ordered Zr0.25Ti0.75Si2 (C222), neutral Si-on-Ti antisite (SiTi) (site 2 of 2), supercell of 24 atoms by PBE → electronic density of states near the Fermi level (within about 0.4 eV) 0.427 states/eV per atom
ordered MoSe1.25S0.75 (Cm), neutral Se monovacancy (VSe) (site 2 of 5), supercell of 24 atoms by r2SCAN+D3(BJ) → avg. 1NN radial relaxation around the defect (+ outward, − inward) -0.046 Å, maximum displacement of a host atom from its unrelaxed position 0.088 Å
RuRh (C2/m), (001)-oriented surface, 18.5-Å-thick slab by PBEsol → WF 4.71 eV
Y2CO (R-3m), substitutional Cl on the O site (ClO), 1 out of 7 by PBEsol (remark: doubtful: the average over energy may be far from the value at the Fermi level itself, and can even change the other way) → electronic density of states near the Fermi level (within about 0.4 eV) 0.113 states/eV per atom
ordered AlSb0.5As0.5 (P-4m2), substitutional Te on the As site (TeAs), 1 out of 8 by PBE → a 4.274 Å, c-axis lattice parameter 5.971 Å, mean distance between the dopant and its 4 nearest neighbours 2.781 Å, relative change in mean atomic volume 1.813 %
Mg2Sn3O8 (C2/m), (100)-oriented surface, 14.8-Å-thick slab by PBEsol → calculated direct gap Eg,dir 2.604 eV
ordered Ba1.5Sr1.5P2O8 (C2/m), substitutional Cl on the O site (ClO) (site 1 of 6), 1 out of 16 by PBEsol → calculated largest spacing between adjacent energy levels near the Fermi level 1.805 eV, calculated electronic gap between occupied and empty levels 0.935 eV
HfZr3O8 (Amm2) by HSE06@PBE → calculated largest spacing between adjacent energy levels near the Fermi level 6.177 eV, calculated electronic gap between occupied and empty levels 6.177 eV
SiGe (P3m1), (11-20) surface, 7.9 Å film, hydrogen-capped by TPSS → calculated energy gap 1.27 eV [experimental value: Si0.5Ge0.5 (alloy, amorphous): optical gap = 1.43 eV (film, hydrogenated a-Si,Ge:H, about 50 at.% Ge, magnetron sputtered, Tauc plot)]
InGaBAl3P6 (Cm) by PBEsol → reciprocal of the direction-averaged inverse hole effective mass 0.321 m₀, isotropic shear modulus μ (Hill approximation) 47.37 GPa, aggregate Young's modulus Y (VRH) 120.5 GPa, largest normal-mode wavenumber at the simulation cell's Brillouin-zone center 665.0 cm^-1, energy relative to the composition-weighted average of InGa2Al3P6 and InB2Al3P6 in their Cm forms 27.38 meV atom⁻¹
wolframite-type ScTaO4, (001)-oriented surface, 5.1-Å-thick slab by PBE → IP 6.82 eV
HfMoC (P3m1), substitutional B on the C site (BC), 1 out of 9 by RPBE → electronic density of states near the Fermi level (within about 0.4 eV) 0.658 states/eV per atom
ordered Ba0.5Sr0.5Nb3O6 (R3m) by PBEsol → volume per atom 11.9 Å^3/atom
ordered Hf0.8Ti0.2N (R-3m), neutral N monovacancy (VN) (site 2 of 3), supercell of 30 atoms by MS2 → electronic density of states near the Fermi level (within about 0.4 eV) 0.352 states/eV per atom
BiSb3STeSe4 (Cm) by PBE+D3 (remark: doubtful: it includes the strain energy of another functional's geometry) → energy relative to the composition-weighted average of BiSb3STe5 and BiSb3SSe5 in their Cm forms -9.359 meV atom⁻¹
SnGeO4 (Cmmm), neutral Ge vacancy, 24-atom cell by optB86b-vdW → total spin magnetic moment of the cell 3.984 μ_B, largest single-site spin moment (m_max) 0.473 μ_B
NaLaCd4P4 (P2/m), (100)-oriented surface, 7.0-Å-thick slab by PBEsol → calculated energy gap 0.97 eV
YPb2TaO6 (Amm2) by PBE → a 8.138 Å, b-axis length 6.200 Å, c-axis lattice parameter 6.422 Å, D_calc 7.997 g/cm^3, average nearest-neighbor distance ⟨dNN⟩ 2.065 Å, shortest interatomic distance 1.853 Å
Ta2NbC3 (P-3m1), (10-10)-oriented surface, 8.2-Å-thick slab by revPBE → calculated energy gap 0.00 eV
ordered GeS0.5Te0.5 (Cm), neutral Te monovacancy (VTe), -2% equibiaxial strain in (100) ∥ {0001}_hex, supercell size: 36 atoms, pure elemental reservoirs by PBE (remark: doubtful: it includes the strain energy of another functional's geometry) → E_form 1.78 eV
rutile (TiO2), (001)-oriented surface, 7.3-Å-thick slab by LDA → average nearest-neighbor distance ⟨dNN⟩ 1.849 Å, film thickness (nucleus to nucleus) 5.841 Å, shortest interatomic distance 1.788 Å
NiAl (P213), (001)-oriented surface, 4.6-Å-thick slab by PBE → average nearest-neighbor distance ⟨dNN⟩ 2.375 Å, film thickness (nucleus to nucleus) 3.016 Å, shortest interatomic distance 2.350 Å
TiMoN2 (P-3m1), (10-10)-oriented surface, 7.4-Å-thick slab by r2SCAN (remark: doubtful: it includes the strain energy of another functional's geometry) → surface formation energy 2.21 J m-2
ordered Sb2Se1.5Te1.5 (C2/m) by PBEsol → a 19.52 Å, b-axis length 4.147 Å, c-axis lattice parameter 7.186 Å, D_calc 6.361 g/cm^3, average nearest-neighbor distance ⟨dNN⟩ 2.885 Å, β (conventional cell) 96.68 degrees